crystal & space group & case & theory & remark & result & experiment \\
\hline
tetragonal C2 N1 Ta1 Zr2 & I4/mmm, no. 139 & W dopant on a Zr site, 1 out of 10 & PBEsol & - & electronic DOS in a window of about ±0.4 eV centered on the Fermi energy 0.295 states/eV per atom & - \\
orthorhombic Ge1 O4 Si1 & C2221, no. 20 & (110) surface plane, 5.1 Å thick film & LDA & doubtful: it includes the strain energy of another functional's geometry & E_surf 0.7 J m-2 & - \\
tetragonal gallium antimonide (GaSb) & I-4m2, no. 119 & (100) surface plane, 13.6 Å thick film & LDA & - & work function 4.5 eV & GaSb (F-43m): work function = 4 eV (single crystal, (100) face, p-type) \\
In2Ga2AlP5 & R3m & - & PET-OMAD-S (machine-learned potential) & - & formation enthalpy -0.3 eV/atom & - \\
monoclinic Ge3 Si5 & Cm, no. 8 & - & PW91 & doubtful: it includes the strain energy of another functional's geometry & formation enthalpy 0.1 eV/atom & - \\
trigonal Au1 In1 Ni1 Sn1 & P3m1, no. 156 & (11-20) surface plane, 6.3 Å thick film & vdW-DF2 & - & electronic DOS in a window of about ±0.2 eV centered on the Fermi energy 0.568 states/eV per atom & - \\
rhombohedral Al1 Mg1 O4 Sc1 & R3m, no. 160 & Pb dopant on an Al site, 1 out of 4 & PBE & - & unit cell dimension a 3.337 Å; cell length c 25.60 Å; doped-site bond distance d_avg, averaged over the 5 nearest neighbours 2.201 Å; volume change per atom 6.498 % & - \\
orthorhombic Al1 In2 P3 & Imm2, no. 44 & (010) surface plane, 18.2 Å thick film & RPBE & - & E_vac − E_VBM 5.2 eV & - \\
AlB2-type molybdenum diboride & - & (11-20) surface plane, 4.5 Å thick film & PBEsol & - & E_surf 2.6 J m-2 & - \\
rhombohedral Al1 B1 N2 & R3m, no. 160 & (11-20) surface plane, 4.3 Å thick film & rev-vdW-DF2 & - & electron affinity (EA) 3.9 eV & - \\
IrPd2Ni5Si8 & Pm & Li substituting for Ni (site 2 of 5), 10% Li & PBE & - & unit cell dimension a 5.323 Å; unit cell dimension b 3.401 Å; cell length c 11.81 Å; doped-site bond distance d_avg, averaged over the 10 nearest neighbours 2.572 Å; volume change per atom 0.637 % & - \\
monoclinic Cu4 Ni1 & C2/m, no. 12 & - & PET-OMat-S (machine-learned potential) & - & lowest q = 0 optical phonon frequency ν_opt (minus sign if imaginary) 139.8 cm-1 & - \\
monoclinic Li3 P1 S2 Se2 & C2, no. 5 & neutral vacant Se site, 32-atom host supercell, chemical potentials taken from the elemental phases & SevenNet-l3i5 (machine-learned potential) & - & formation enthalpy 1.1 eV & - \\
monoclinic S2 Se1 Te1 Ti2 & Pm, no. 6 & - & LDA & - & electronic DOS in a window of about ±0.4 eV centered on the Fermi energy 0.388 states/eV per atom & - \\
wolframite indium tantalate & - & - & r2SCAN & - & static dielectric constant 17 & - \\
H1 Si3 & - & isolated sheet & HSE06 & - & electron affinity (EA) 3.4 eV & - \\
As4 S5 Se1 & - & isolated sheet & WC & - & E_vac − E_VBM 5.9 eV & - \\
Fe3Co2Pt & P4/mmm & - & PBE & - & unit cell dimension a 2.763 Å; cell length c 9.678 Å; density 10.80 g cm⁻³; mean nearest-neighbour distance 2.493 Å; shortest interatomic distance 2.431 Å & - \\
Al4As3Sb & Pmm2 & Te substituting for Sb, 1 in 4 & PBE+D3(BJ) & doubtful & total spin magnetic moment of the cell 0.000 Bohr magnetons; maximum atom-resolved spin moment 0.000 Bohr magnetons & - \\
cubic Ag1 W1 & Pm-3m, no. 221 & - & EAM (force field) & - & average volume per atom 16 Å³/atom & - \\
MAX-phase Ta2GaC & - & (10-10) surface plane, 5.4 Å thick film & PBEsol & - & electronic DOS in a window of about ±0.2 eV centered on the Fermi energy 0.453 states/eV per atom & - \\
tetragonal N1 P1 Ta1 Ti1 & I-4m2, no. 119 & - & LDA & doubtful: the cell and its end members may not have kept one structure & E_mix (ref. TaTiN2 and TaTiP2, both P4/mmm) 329.2 meV per atom & - \\
Heusler TiFe2Sn & - & (110) surface plane, 4.2 Å thick film & PBEsol & doubtful & electronic DOS in a window of about ±0.2 eV centered on the Fermi energy 1.615 states/eV per atom & - \\
rhombohedral Al4 As3 Ga4 N4 P1 & R3m, no. 160 & - & PBE & - & electronic DOS in a window of about ±0.4 eV centered on the Fermi energy 0.129 states/eV per atom; E_mix (ref. GaAlNP and GaAlNAs, both R3m) 4.088 meV per atom & - \\
rhombohedral C4 Ge1 Si3 Sn2 & R3m, no. 160 & - & LDA & - & electronic DOS in a window of about ±0.2 eV centered on the Fermi energy 0.113 states/eV per atom & - \\
trigonal Pb1 S1 Se2 Sn2 & P3m1, no. 156 & Bi dopant on a Pb site, 1 out of 4 & r2SCAN & - & substitutional energy 1.3 eV & - \\
CsTlClI & P4mm & (110) surface, 10.5 Å film & PBEsol & - & electron affinity (EA) 2.0 eV & - \\
tetragonal Li2 Mg1 O4 Zr1 & I-4m2, no. 119 & (100) surface plane, 8.4 Å thick film & HSE06 & - & electron affinity (EA) 1.1 eV & - \\
GeCSi6 & Pm & - & PET-OMAD-S (machine-learned potential) & - & E_mix (ref. GeSi3 and CSi3, both P2/m) 16.70 meV per atom & - \\
rhombohedral Ga2 Se1 Te1 & R3m, no. 160 & isolated sheet, 2 monolayers & LDA & doubtful & E_vac − E_VBM 5.0 eV & - \\
PdAuSn8 & C222 & - & PBEsol & - & unit cell dimension a 6.464 Å; unit cell dimension b 11.51 Å; cell length c 6.499 Å; density 8.608 g cm⁻³; mean nearest-neighbour distance 2.794 Å; shortest interatomic distance 2.782 Å & - \\
trigonal Nb1 Se4 W1 & P-3m1, no. 164 & As dopant on a Se site (site 4 of 4), 1 out of 24 & PBE+rVV10L & - & electronic DOS in a window of about ±0.4 eV centered on the Fermi energy 0.418 states/eV per atom & - \\